Compound & Space group & Functional & Calculated band gap [eV] \\
\hline
BiSe$_2$ & No. 12 & HSE06+D3 & 1.12 \\
AlCuSeS & No. 9 & DD-RSH-CAM with spin-orbit coupling & 3.48 \\
Hf$_5$SrBa$_4$O$_{15}$ & No. 166 & HSE06 hybrid DFT & 5.21 \\
AlSc$_3$C$_4$ & No. 71 & r2SCAN meta-GGA & 0.00 \\